Computed values

When an O atom (in O3; bonded to O, and to Cl of the surface) of reacted O3 (turned into ClO3 (with Cl from the slab, on Si)) on chlorine-terminated (101) surface of α-cristobalite SiO2 with 4.9 Cl atoms/nm² (coverage 0.61 × 10¹⁴ cm⁻²) is calculated with r2SCAN ΔSCF on r2SCAN+rVV10 geometries (remark: its lab check passed, but had no case like this; other products may be lower; less sure, as electrons probably drifted into a level that the hole pulls down), the O 1s binding energy (referenced to the vacuum level of the adsorbate-free surface, calibrated to one measured line) is 541.27 eV, the O 1s binding energy shift relative to the substrate peak is 2.81 eV and the relaxation contribution to the O 1s chemical shift with respect to the substrate peak is -0.90 eV.

When an open step edge running parallel to [11-2] on Ti-terminated (111) terraces of TiN (Fm-3m, No. 225) (step one layer high on the unreconstructed (7 11 9) vicinal surface (terrace width 13.4 Å), edge termination lowest in PBEsol energy at midway μ, least-coordinated atom Ti, 3-fold, N-rich by 1 atom per period relative to bulk and terrace stoichiometry, 4-fold-coordinated N (neighbours within 2.53 Å)) is calculated with PBEsol, the outward relaxation perpendicular to the vicinal surface relative to the bulk-terminated position is -0.04 Å and the average relative bond-length change Δd/d_bulk is -4.0 %.

We ran DD-r2SCAN on a substitutional Au impurity at the Zn site in sphalerite ZnSe (total magnetic moment 2 μB for q = +1 and 1 μB for q = 0) (remark: from an extrapolated curve; such values missed their lab check) and found that its reorganisation energy λ for q = +1, starting at the q = 0 equilibrium geometry is 0.21 eV and its Huang–Rhys factor on the q = +1 potential energy surface, starting from the q = 0 structure is 25.

When a slab of Pca2_1 ZrO2(111) in contact on both sides with the (111) surface of short-circuited gold electrodes (thickness 6 cation planes, fcc-Au strained in plane to the ferroelectric, atomically sharp interfaces, monodomain, polarization with respect to the cubic fluorite phase) is calculated with LDA on r2SCAN+rVV10 geometries (remark: not checked against measurements; the electrode is strained by up to 6.8%; an electrode reconstructed), the out-of-plane electric field in the film (negative when opposite to the polarization) is -1.9 MV/cm.